Computed values

orthorhombic antipolar Hf0.5Zr0.5O2 (space group No. 61, Pbca) containing titanium on 12.5% of its cation sites (polar-phase (001) in-plane lattice, ε∥ = 0%, this phase in its lowest-energy epitaxial orientation, single quasirandom Hf14Zr14Ti4O64 supercell) was studied in r2SCAN (remark: not checked against measurements), where its pseudocubic lattice parameter, shortest axis equals 4.977 Å, its intermediate pseudocubic lattice parameter equals 5.009 Å and its largest pseudocubic lattice parameter equals 5.266 Å.